First-principles data

We ran r2SCAN+rVV10 on antipolar orthorhombic (Pbca) ZrO2 with La on 12.5% of the cation sites and compensating vacancies on 3.12% of the O sites, with the dopants clustered on neighbouring sites (stress-free, Zr28La4O62 cell) and found that its crystal volume per cation-sublattice site is 35.08 Å^3. When GaN (wurtzite), Sr content 25% and Sn content 25% of cation sites (stress-free, one quasi-random Ga24Sr12Sn12N48 cell, lowest unconstrained path found for polarization reversal in 48 formula units) is calculated with r2SCAN+rVV10, the volume per cation at the transition state is 29.08 Å^3 and the c/a at the transition state is 1.579. We ran r2SCAN+rVV10 on wz-GaN with a cation-site In concentration of 16.7% ((0001) film at -2% biaxial strain, one quasi-random Ga40In8N48 cell) and found that its crystal volume per cation-sublattice site is 23.17 Å^3, its axial ratio c/a is 1.677, its average internal structural parameter u is 0.3715 and its σin-plane, mean (+ tensile, − compressive) is -8.8 GPa. When wz-ZnO with a cation-site Mg concentration of 8.33% (stress-free, one quasi-random Zn44Mg4O48 cell) is calculated with r2SCAN+rVV10, the crystal volume per cation-sublattice site is 23.41 Å^3, the axial ratio c/a is 1.607 and the average internal structural parameter u is 0.3803. We ran r2SCAN+rVV10 on wz-AlN with a cation-site Sc concentration of 25% ((0001) film at 0% biaxial strain, one quasi-random Al36Sc12N48 cell, lowest unconstrained path found for polarization reversal in 48 formula units) and found that its volume per cation at the transition state is 22.59 Å^3, its c/a at the transition state is 1.563 and its calculated VBM–CBM gap (at the transition state) is 3.31 eV. When zinc blende Ga0.75Sc0.25N with B on 8.33% of the cation sites (stress-free, one quasi-random Ga32Sc12B4N48 cell) is calculated with r2SCAN+rVV10, the crystal volume per cation-sublattice site is 23.25 Å^3. We ran r2SCAN+rVV10 on wurtzite AlN with Mg on 16.7% of the cation sites and Ta on 8.33% of the cation sites ((0001) film at -2% biaxial strain, one quasi-random Al36Mg8Ta4N48 cell, lowest unconstrained path found for polarization reversal in 48 formula units) and found that its volume per cation at the transition state is 21.80 Å^3, its c/a at the transition state is 1.664 and its calculated VBM–CBM gap (at the transition state) is 2.14 eV. We ran r2SCAN+rVV10 on Ca-doped polar orthorhombic Hf₀.₅Zr₀.₅O₂ (Pca2₁) with Ca on 3.12% of cation sites and charge-compensating vacancies on 1.56% of O sites (clamped to the polar phase's (111) plane at -2% biaxial strain, in its own lowest orientation, one quasi-random Zr16Hf15CaO63 cell) and found that its crystal volume per cation-sublattice site is 32.94 Å^3 and its σin-plane, mean (+ tensile, − compressive) is -8.0 GPa. When Fe-doped polar orthorhombic HfO₂ (Pca2₁) with Fe on 12.5% of cation sites and charge-compensating vacancies on 3.12% of O sites (stress-free, one quasi-random Hf28Fe4O62 cell, uniform polarization reversal through the tetragonal structure) is calculated with r2SCAN+rVV10, the volume per cation at the transition state is 32.98 Å^3 and the calculated VBM–CBM gap (at the transition state) is 1.90 eV. When wurtzite Al₀.₇₅Sc₀.₂₅N:Ge with 18.8% cation-site substitution and 6.25% of cation sites vacant for charge compensation (stress-free, one quasi-random Al24Sc12Ge9N48 cell, uniform polarization reversal through the layered hexagonal structure) is calculated with r2SCAN+rVV10, the volume per cation at the transition state is 21.67 Å^3, the c/a at the transition state is 1.276 and the calculated VBM–CBM gap (at the transition state) is 2.42 eV. When wz-ZnO with a cation-site Cd concentration of 4.17% (stress-free, one quasi-random Zn46Cd2O48 cell, uniform polarization reversal through the layered hexagonal structure) is calculated with r2SCAN+rVV10, the volume per cation at the transition state is 22.72 Å^3, the c/a at the transition state is 1.303 and the calculated VBM–CBM gap (at the transition state) is 1.36 eV. We ran r2SCAN+rVV10 on N-doped tetragonal (P42/nmc) ZrO₂ with N on 3.12% of anion sites and charge-compensating O vacancies on 1.56% of O sites (clamped to the polar phase's (111) plane at -2% biaxial strain, in its own lowest orientation, Zr32O61N2 cell) and found that its crystal volume per cation-sublattice site is 33.33 Å^3 and its σin-plane, mean (+ tensile, − compressive) is -2.9 GPa. When Pbca-ZrO₂ (antipolar orthorhombic polymorph) (clamped to the polar phase's (111) plane at -2% biaxial strain, in its own lowest orientation) is calculated with r2SCAN+rVV10, the crystal volume per cation-sublattice site is 32.95 Å^3 and the σin-plane, mean (+ tensile, − compressive) is -7.7 GPa. When Sn-doped polar orthorhombic (Pca2_1) HfO₂ with Sn on 3.12% of the cation sites and uncompensated vacancies on 3.12% of the O sites (stress-free, one quasi-random Hf31SnO62 cell, uniform polarization reversal through the tetragonal structure) is calculated with r2SCAN+rVV10, the volume per cation at the transition state is 33.23 Å^3 and the calculated VBM–CBM gap (at the transition state) is 2.07 eV. We ran r2SCAN+rVV10 on polar o-ZrO₂ co-doped on the cation sublattice with Ca (3.12%) and Ta (6.25%) (stress-free, one quasi-random Zr29Ta2CaO64 cell, uniform polarization reversal with oxygen crossing the cation planes, through Pbcm) and found that its volume per cation at the transition state is 33.05 Å^3 and its calculated VBM–CBM gap (at the transition state) is 4.15 eV. We ran r2SCAN+rVV10 on wz-Al₀.₆₇Sc₀.₃₃N with a cation-site La concentration of 8.33% (stress-free, one quasi-random Al28Sc16La4N48 cell, lowest unconstrained path found for polarization reversal in 48 formula units) and found that its volume per cation at the transition state is 24.84 Å^3, its c/a at the transition state is 1.536 and its calculated VBM–CBM gap (at the transition state) is 2.76 eV. When t-Hf₀.₅Zr₀.₅O₂ (space group P42/nmc) co-doped with 3.12% Al and 3.12% Ga on cation sites plus 1.56% compensating V_O per O site (stress-free, one quasi-random Hf15Zr15AlGaO63 cell) is calculated with r2SCAN+rVV10, the crystal volume per cation-sublattice site is 33.12 Å^3. We ran r2SCAN+rVV10 on GaN (wurtzite), Mg content 16.7% and Ti content 16.7% of cation sites (stress-free, one quasi-random Ga32Mg8Ti8N48 cell) and found that its crystal volume per cation-sublattice site is 23.37 Å^3, its axial ratio c/a is 1.603 and its average internal structural parameter u is 0.3807. We ran r2SCAN+rVV10 on wz-Al₀.₈₃Sc₀.₁₇N with a cation-site Y concentration of 16.7% (stress-free, one quasi-random Al32Sc8Y8N48 cell) and found that its crystal volume per cation-sublattice site is 24.05 Å^3, its axial ratio c/a is 1.535 and its average internal structural parameter u is 0.3943. When tetragonal (P42/nmc) ZrO₂ doped with Ge on 6.25% of the cation sites, plus uncompensated vacancies on 3.12% of the O sites (stress-free, one quasi-random Zr30Ge2O62 cell) is calculated with r2SCAN+rVV10, the crystal volume per cation-sublattice site is 33.52 Å^3. When Ca/Zr co-doped rocksalt AlN with 25% Ca and 25% Zr on the cation sites (stress-free, one quasi-random Al24Ca12Zr12N48 cell) is calculated with r2SCAN+rVV10, the crystal volume per cation-sublattice site is 22.40 Å^3. When Y,Ce-codoped polar orthorhombic (Pca2_1) ZrO₂ with Y on 12.5% and Ce on 6.25% of the cation sites and compensating vacancies on 3.12% of the O sites (stress-free, one quasi-random Zr26Y4Ce2O62 cell) is calculated with r2SCAN+rVV10 (remark: the polar phase is strongly distorted), the crystal volume per cation-sublattice site is 34.83 Å^3 and the average polar distortion amplitude per anion, measured from the fluorite positions is 0.166 Å. When GaN (wurtzite), Mg content 16.7% and Si content 16.7% of cation sites (stress-free, one quasi-random Ga32Mg8Si8N48 cell, lowest unconstrained path found for polarization reversal in 48 formula units) is calculated with r2SCAN+rVV10, the volume per cation at the transition state is 22.75 Å^3, the c/a at the transition state is 1.633 and the calculated VBM–CBM gap (at the transition state) is 2.17 eV. When antipolar orthorhombic (Pbca) HfO2 with Al on 12.5% of the cation sites and compensating vacancies on 3.12% of the O sites, with the dopants clustered on neighbouring sites (stress-free, Hf28Al4O62 cell) is calculated with r2SCAN+rVV10, the crystal volume per cation-sublattice site is 31.97 Å^3.